Crystal	Symmetry	System	Theory	Theoretical band-gap energy [eV]
WPt3	P63/mmc	-	WC	0.00
Sr3ZrTi2O9 (strontium zirconium titanium oxide)	Cmmm	pressure: 6 GPa	LDA	2.16